Calculated properties

- Ag(111) slab, initially bare, with Cl surface coverage of 1.2 atoms per square nanometre, removal of one surface atom as AgCl(g), 0.86 nm² cell: rev-vdW-DF2//r2SCAN+rVV10 (remark: not checked against measurements; an upper bound) E_rem, lowest value among the sites found, any ligands sourced from the surface 3.30 eV
- Cu(111) slab, initially bare, with I surface coverage of 1.5 atoms per square nanometre, removal of one surface atom as Cu(g), 0.66 nm² cell: RPBE//r2SCAN+rVV10 (remark: not checked against measurements; an upper bound) E_rem, lowest value among the sites found, any ligands sourced from the surface 3.48 eV
- H-capped Si(100)-(2×1) dimer surface, one H per dimer atom, after Br substitution of 5.1 H per square nanometre, removal of one surface atom as SiBr2(g), 1.18 nm² cell: RPBE//r2SCAN+rVV10 (remark: not checked against measurements; an upper bound) E_rem, lowest value among the sites found, any ligands sourced from the surface 4.03 eV
- rearranged OH-terminated amorphous Al2O3 after adsorption of 0.9 HCl/nm², removal of one surface atom as H2O(g), 1.11 nm² cell: RPBE//r2SCAN+rVV10 (remark: not checked against measurements; a rebuilt layer, which a real surface needn't reach; an upper bound; one patch of a glass that a learned potential made) E_rem, lowest value among the sites found, any ligands sourced from the surface 0.62 eV
- F-adsorbed diamond(100) (θ = 7.9 F/nm², clean starting surface: 2×1, symmetric dimers), removal of one surface atom as CF4(g), 1.01 nm² cell: r2SCAN+rVV10 (remark: not checked against measurements; an upper bound; r2SCAN+rVV10's magnetism here may be an artefact) E_rem, lowest value among the sites found, any ligands sourced from the surface 8.49 eV
- rearranged form of amorphous HfO2 with F, after adsorbing 1.7 HF per nm², removal of one surface atom as HfF4(g), 1.20 nm² cell: HSE06//r2SCAN+rVV10 (remark: not checked against measurements; a rebuilt layer, which a real surface needn't reach; an upper bound; one patch of a glass that a learned potential made) E_rem, lowest value among the sites found, any ligands sourced from the surface 3.03 eV
- hydroxylated rutile SnO2(110), with 4.7 terminal OH and 4.7 bridging OH per nm², after replacing 7.0 OH per nm² by Cl, removal of one surface atom as SnCl4(g), 1.29 nm² cell: r2SCAN+rVV10 (remark: not checked against measurements; an upper bound; sensitive to the slab's thickness) E_rem, lowest value among the sites found, any ligands sourced from the surface 6.23 eV
- initially clean TiN(100) after adsorption of 8.4 F atoms per nm², removal of one surface atom as TiF(g), 0.71 nm² cell: RPBE//r2SCAN+rVV10 (remark: not checked against measurements; an upper bound) E_rem, lowest value among the sites found, any ligands sourced from the surface 6.31 eV
- rearranged hydroxylated (OH-terminated) hexagonal La2O3(0001) surface at an adsorbed HF coverage of 3.3 nm⁻², removal of one surface atom as H2O(g), 1.20 nm² cell: HSE06//r2SCAN+rVV10 (remark: not checked against measurements; a rebuilt layer, which a real surface needn't reach; an upper bound) E_rem, lowest value among the sites found, any ligands sourced from the surface 1.03 eV
- monolayer MoS2, after replacing 2.9 S per nm² by O, removal of one surface atom as SO2(g), 1.40 nm² cell: RPBE//r2SCAN+rVV10 (remark: not checked against measurements; an upper bound) E_rem, lowest value among the sites found, any ligands sourced from the surface 6.76 eV
- rearranged form of amorphous InGaZnO4 with OH, after adsorbing 1.7 HCl per nm², removal of one surface atom as ZnCl2(g), 1.16 nm² cell: HSE06//r2SCAN+rVV10 (remark: not checked against measurements; a rebuilt layer, which a real surface needn't reach; an upper bound; one patch of a glass that a learned potential made) E_rem, lowest value among the sites found, any ligands sourced from the surface 3.72 eV
- initially bare β-Si3N4(10-10), after replacing 1.5 N per nm² by 3 F each, removal of one surface atom as SiF4(g), 1.32 nm² cell: r2SCAN+rVV10 (remark: not checked against measurements; a rebuilt layer, which a real surface needn't reach; an upper bound) E_rem, lowest value among the sites found, any ligands sourced from the surface 10.50 eV
- initially bare rutile-phase TiO2(110) with O replaced by F (2 F per O) at an areal density of 5.2 O nm⁻², removal of one surface atom as TiF4(g), 1.15 nm² cell: HSE06//r2SCAN+rVV10 (remark: not checked against measurements; an upper bound; sensitive to the slab's thickness) E_rem, lowest value among the sites found, any ligands sourced from the surface 2.74 eV
- Al(110) slab, initially bare, with S surface coverage of 17.8 atoms per square nanometre, removal of one surface atom as Al(g), 0.90 nm² cell: rev-vdW-DF2//r2SCAN+rVV10 (remark: not checked against measurements; a rebuilt layer, which a real surface needn't reach; an upper bound) E_rem, lowest value among the sites found, any ligands sourced from the surface 4.06 eV
- initially bare bixbyite In2O3(111), after replacing 5.1 O per nm² by 2 F each, removal of one surface atom as InF3(g), 1.78 nm² cell: r2SCAN+rVV10 (remark: not checked against measurements; a rebuilt layer, which a real surface needn't reach; an upper bound) E_rem, lowest value among the sites found, any ligands sourced from the surface 5.76 eV
- Ni(111) slab, initially bare, with Cl surface coverage of 4.8 atoms per square nanometre, removal of one surface atom as Ni(g), 0.62 nm² cell: r2SCAN+rVV10 (remark: not checked against measurements; an upper bound; its electronic state is in doubt) E_rem, lowest value among the sites found, any ligands sourced from the surface 5.94 eV
- initially bare Si0.5Ge0.5(100), with buckled dimers (p(2×2)), after adsorbing 6.5 Br per nm², removal of one surface atom as GeBr4(g), 1.23 nm² cell: r2SCAN+rVV10 (remark: not checked against measurements; an upper bound; one random arrangement of the alloy) E_rem, lowest value among the sites found, any ligands sourced from the surface 6.90 eV
- hydroxylated monoclinic ZrO2(-111), with 4.5 bridging OH per nm², after replacing 3.0 OH per nm² by F, removal of one surface atom as ZrF4(g), 1.33 nm² cell: r2SCAN+rVV10 (remark: not checked against measurements; an upper bound) E_rem, lowest value among the sites found, any ligands sourced from the surface 6.89 eV
- W(110) slab, initially bare, with F surface coverage of 1.2 atoms per square nanometre, removal of one surface atom as W(g), 0.85 nm² cell: rev-vdW-DF2//r2SCAN+rVV10 (remark: not checked against measurements; an upper bound) E_rem, lowest value among the sites found, any ligands sourced from the surface 9.96 eV
- rearranged F-containing amorphous SiO2 after adsorption of 4.1 HF/nm², removal of one surface atom as H2O(g), 1.45 nm² cell: rev-vdW-DF2//r2SCAN+rVV10 (remark: not checked against measurements; a rebuilt layer, which a real surface needn't reach; an upper bound; one patch of a glass that a learned potential made) E_rem, lowest value among the sites found, any ligands sourced from the surface 0.61 eV
- Ge(100)-p(2×2) + 18.8 O/nm², adsorbed on the bare buckled-dimer surface, removal of one surface atom as Ge(g), 1.28 nm² cell: r2SCAN+rVV10 (remark: not checked against measurements; a rebuilt layer, which a real surface needn't reach; an upper bound) E_rem, lowest value among the sites found, any ligands sourced from the surface 4.19 eV
- half-monolayer (2×1)-O structure on Mo(110), with O in threefold-coordinated hollows, after adsorbing F at an areal density of 21.5 × 10¹⁴ cm⁻², removal of one surface atom as MoOF4(g), 1.12 nm² cell: rev-vdW-DF2//r2SCAN+rVV10 (remark: not checked against measurements; a rebuilt layer, which a real surface needn't reach; an upper bound) E_rem, lowest value among the sites found, any ligands sourced from the surface 2.22 eV
- initially clean NiAl(110) after adsorption of 17.3 O atoms per nm², removal of one surface atom as AlO(g), 0.92 nm² cell: RPBE//r2SCAN+rVV10 (remark: not checked against measurements; a rebuilt layer, which a real surface needn't reach; an upper bound; its electronic state is in doubt; r2SCAN+rVV10's magnetism here may be an artefact) E_rem, lowest value among the sites found, any ligands sourced from the surface 5.17 eV
- OH-terminated 4H-SiC(0001) (one OH per surface Si) with 6.1 OH/nm² replaced by F, removal of one surface atom as SiF(g), 0.98 nm² cell: RPBE//r2SCAN+rVV10 (remark: not checked against measurements; an upper bound; on the hexagonally stacked one of this polytype's two terraces; the starting surface has a lower form) E_rem, lowest value among the sites found, any ligands sourced from the surface 8.36 eV